amorphous mixed oxide of indium, gallium and zinc in the atomic proportions 2:1:3, O atom (bonded to 2 In and 2 Zn; 2.84 Å from the defect) at an O vacancy holding one H (charge -1; as H on metal; the missing O was bonded to 1 Ga and 3 Zn; nearest metals Ga at 1.8 Å, Zn at 1.9 Å, Zn at 2.5 Å, Zn at 2.9 Å and Zn at 3.3 Å) | HSE06 on r2SCAN geometries (remark: such values missed their lab check; a learned potential made the glass; it may ionize in a larger cell; metals trap two of the electrons, and in HSE06 such forms are almost never as stable as charge +1) | C_Q(¹⁷O) -2.57 MHz
amorphous mixed oxide of indium, gallium and zinc in the atomic proportions 3:1:1, O atom (bonded to 4 In; to 3 In, 1 Ga and 1 Zn without the defect; 1.73 Å from the defect) at an O vacancy (charge +2; the missing O was bonded to 4 In; nearest metals In at 2.2 Å, In at 2.4 Å, In at 2.5 Å, In at 2.8 Å and Zn at 3.3 Å) | LAK on r2SCAN geometries (remark: such values missed their lab check; a learned potential made the glass; includes a lasting rearrangement of the glass; the sign means little, as η is near 1) | C_Q(¹⁷O) -1.08 MHz
amorphous mixed oxide of indium, gallium and zinc in the atomic proportions 5:1:3, O atom (bonded to 2 In and 2 Zn; 3.62 Å from the defect) at an O vacancy (charge 0; the missing O was bonded to 2 In, 1 Ga and 1 Zn; nearest metals In at 1.7 Å, In at 1.9 Å, Zn at 2.6 Å, Ga at 3.2 Å and Ga at 3.3 Å) | LAK on r2SCAN geometries (remark: such values missed their lab check; a learned potential made the glass) | C_Q(¹⁷O) 2.53 MHz
In-Zn-O in the amorphous phase (In:Zn at. ratio 5:1), O atom (bonded to 4 In; 3.97 Å from the defect) at an O vacancy (charge +2; the missing O was bonded to 4 In; nearest metals In at 2.2 Å, In at 2.2 Å, In at 2.4 Å, In at 2.4 Å and In at 3.0 Å) | DFT-r2SCAN (remark: such values missed their lab check; a learned potential made the glass; the sign means little, as η is near 1) | C_Q(¹⁷O) 1.93 MHz | EFG asymmetry parameter η 0.99
In-Zn-O in the amorphous phase (In:Zn at. ratio 1:2), O atom (bonded to 2 In and 2 Zn; 3.18 Å from the defect) at an O vacancy (charge +2; the missing O was bonded to 2 In and 2 Zn; nearest metals Zn at 2.1 Å, Zn at 2.3 Å, In at 2.4 Å, In at 2.4 Å and Zn at 2.8 Å) | DFT-r2SCAN (remark: such values missed their lab check; a learned potential made the glass; includes a lasting rearrangement of the glass) | C_Q(¹⁷O) -2.57 MHz | EFG asymmetry parameter η 0.14
In-Ga-O in the amorphous phase (In:Ga at. ratio 1:2), O atom (of a hydroxyl; neighbours Ga at 2.08 Å (which has 5 O), Ga at 2.13 Å (5 O), In at 2.20 Å (6 O); H at 1.000 Å; 1.0 Å from the defect) at interstitial H (charge +1; as a hydroxyl; nearest metals In at 2.5 Å, In at 2.5 Å, In at 2.7 Å, Ga at 2.7 Å and Ga at 2.7 Å) | LAK on r2SCAN geometries (remark: such values missed their lab check; a learned potential made the glass) | C_Q(¹⁷O) -5.14 MHz | EFG asymmetry parameter η 0.52
amorphous InGaZnO4 of low density (5.53 g/cm³), O atom (bonded to 1 In, 1 Ga and 2 Zn; 3.37 Å from the defect) at two interstitial H from a split H2 (charge 0; as one H on metal and a hydroxyl; the metals nearest to either H are Zn at 1.6 Å, Ga at 2.4 Å, Zn at 2.5 Å, Ga at 2.6 Å and Zn at 2.7 Å) | HSE06 on r2SCAN geometries (remark: such values missed their lab check; a learned potential made the glass) | C_Q(¹⁷O) 4.14 MHz
amorphous In-Ga-Zn oxide (In:Ga:Zn = 1:1:4), O atom (bonded to 1 In and 3 Zn at 1.98 to 2.16 Å), defect-free, quenched sample 6 | r2SCAN with semicore states (remark: such values missed their lab check; a learned potential made the glass) | C_Q(¹⁷O) -1.98 MHz
Ga-Zn-O in the amorphous phase (Ga:Zn at. ratio 1:2), O atom (bonded to 4 Zn at 1.93 to 1.99 Å), defect-free, quenched sample 3 | r2SCAN with semicore states (remark: such values missed their lab check; a learned potential made the glass) | C_Q(¹⁷O) -2.21 MHz
amorphous Ga-Zn oxide (Ga:Zn = 2:1), O atom (bonded to 2 Ga and 1 Zn; 3.35 Å from the defect) at interstitial H (charge +1; as a hydroxyl; nearest metals Zn at 2.4 Å, Ga at 2.4 Å, Ga at 2.6 Å, Zn at 2.6 Å and Ga at 2.8 Å) | HSE06 on r2SCAN geometries (remark: such values missed their lab check; a learned potential made the glass; includes a lasting rearrangement of the glass) | C_Q(¹⁷O) 5.60 MHz
amorphous mixed oxide of indium, gallium and zinc in the atomic proportions 3:1:2, O atom (bonded to 3 In and 1 Zn; 3.85 Å from the defect) at an O vacancy holding one H (charge -1; as H on metal; the missing O was bonded to 3 In and 1 Ga; nearest metals In at 2.0 Å, Ga at 2.1 Å, In at 2.2 Å, In at 2.2 Å and Zn at 3.3 Å) | HSE06 on r2SCAN geometries (remark: such values missed their lab check; a learned potential made the glass; it may ionize in a larger cell; metals trap two of the electrons, and in HSE06 such forms are almost never as stable as charge +1) | C_Q(¹⁷O) 3.58 MHz
amorphous In-Ga oxide (In:Ga = 1:1), O atom (bonded to 3 In; 3.36 Å from the defect) at an O vacancy (charge +2; the missing O was bonded to 1 In and 2 Ga; nearest metals In at 2.4 Å, Ga at 2.9 Å, In at 3.3 Å, Ga at 3.4 Å and Ga at 3.5 Å) | DFT-r2SCAN (remark: such values missed their lab check; a learned potential made the glass; includes a lasting rearrangement of the glass) | C_Q(¹⁷O) 5.08 MHz | EFG asymmetry parameter η 0.49
In-Ga-O in the amorphous phase (In:Ga at. ratio 1:5), O atom (bonded to 1 In and 2 Ga; 3.12 Å from the defect) at interstitial H (charge -1; as H on metal; nearest metals Ga at 1.5 Å, Ga at 2.3 Å, Ga at 2.9 Å, Ga at 3.3 Å and In at 3.4 Å) | DFT-r2SCAN (remark: such values missed their lab check; a learned potential made the glass; usually not the lowest form at this charge) | C_Q(¹⁷O) 4.58 MHz | EFG asymmetry parameter η 0.30
Ga-Zn-O in the amorphous phase (Ga:Zn at. ratio 5:1), O atom (bonded to 3 Ga; to 3 Ga and 1 Zn without the defect; 2.78 Å from the defect) at an O vacancy (charge +2; the missing O was bonded to 3 Ga; nearest metals Ga at 2.0 Å, Ga at 2.1 Å, Ga at 2.7 Å, Ga at 2.7 Å and Zn at 3.2 Å) | LAK on r2SCAN geometries (remark: such values missed their lab check; a learned potential made the glass) | C_Q(¹⁷O) 4.20 MHz
Ga-Zn-O in the amorphous phase (Ga:Zn at. ratio 1:1), O atom (bonded to 1 Ga and 2 Zn at 1.80 to 1.94 Å) (the higher in coupling of 2 such), defect-free, quenched sample 7 | LAK on r2SCAN geometries (remark: such values missed their lab check; a learned potential made the glass) | C_Q(¹⁷O) 4.03 MHz
In-Ga-O in the amorphous phase (In:Ga at. ratio 2:1), O atom (bonded to 3 In and 1 Ga; 3.17 Å from the defect) at an O vacancy (charge 0; the missing O was bonded to 2 In and 1 Ga; nearest metals Ga at 1.5 Å, In at 1.9 Å, In at 2.4 Å, In at 3.2 Å and Ga at 3.3 Å) | HSE06 on r2SCAN geometries (remark: such values missed their lab check; a learned potential made the glass) | C_Q(¹⁷O) 1.71 MHz
a-Ga$_{2}$O$_{3}$, O atom (bonded to 3 Ga; 3.77 Å from the defect) at an O vacancy holding one H (charge +1; as H on metal; the missing O was bonded to 3 Ga; nearest metals Ga at 1.7 Å, Ga at 1.9 Å, Ga at 2.8 Å, Ga at 2.9 Å and Ga at 3.2 Å) | HSE06 on r2SCAN geometries (remark: such values missed their lab check; a learned potential made the glass) | C_Q(¹⁷O) 5.11 MHz
amorphous In-Ga-Zn oxide (In:Ga:Zn = 1:2:1), O atom (bonded to 2 Ga and 1 Zn; 3.17 Å from the defect) at an O vacancy (charge 0; the missing O was bonded to 1 In and 2 Ga; nearest metals Ga at 1.6 Å, Ga at 1.6 Å, In at 2.9 Å, Ga at 3.1 Å and Zn at 3.1 Å) | LAK on r2SCAN geometries (remark: such values missed their lab check; a learned potential made the glass) | C_Q(¹⁷O) -4.62 MHz
amorphous mixed oxide of indium, gallium and zinc in the atomic proportions 1:4:1, O atom (bonded to 1 In and 2 Ga at 1.82 to 2.22 Å), defect-free, quenched sample 7 | LAK on r2SCAN geometries (remark: such values missed their lab check; a learned potential made the glass; the sign means little, as η is near 1) | C_Q(¹⁷O) 4.16 MHz
Ga-Zn-O in the amorphous phase (Ga:Zn at. ratio 1:5), O atom (bonded to 2 Ga and 1 Zn; 2.78 Å from the defect) at an O vacancy holding one H (charge +1; as H on metal; the missing O was bonded to 1 Ga and 3 Zn; nearest metals Ga at 1.8 Å, Zn at 2.1 Å, Zn at 2.6 Å, Zn at 2.8 Å and Ga at 3.2 Å) | HSE06 on r2SCAN geometries (remark: such values missed their lab check; a learned potential made the glass) | C_Q(¹⁷O) 5.77 MHz
amorphous mixed oxide of indium, gallium and zinc in the atomic proportions 5:1:6, O atom (bonded to 1 In and 2 Zn; 3.97 Å from the defect) at interstitial H (charge +1; as a hydroxyl; nearest metals In at 2.4 Å, Zn at 2.5 Å, In at 2.6 Å, In at 2.7 Å and In at 3.0 Å) | HSE06 on r2SCAN geometries (remark: such values missed their lab check; a learned potential made the glass) | C_Q(¹⁷O) -3.37 MHz
amorphous mixed oxide of indium, gallium and zinc in the atomic proportions 2:3:1, O atom (bonded to 3 Ga at 1.86 to 1.93 Å), defect-free, quenched sample 7 | LAK on r2SCAN geometries (remark: such values missed their lab check; a learned potential made the glass) | C_Q(¹⁷O) 4.62 MHz
In-Zn-O in the amorphous phase (In:Zn at. ratio 2:1), O atom (bonded to 3 In at 2.02 to 2.07 Å), defect-free, quenched sample 6 | r2SCAN with semicore states (remark: such values missed their lab check; a learned potential made the glass) | C_Q(¹⁷O) 5.07 MHz
a-In$_{2}$O$_{3}$, O atom (bonded to 4 In at 2.22 to 2.32 Å), defect-free, quenched sample 5 | r2SCAN with semicore states (remark: such values missed their lab check; a learned potential made the glass; the sign means little, as η is near 1) | C_Q(¹⁷O) 2.12 MHz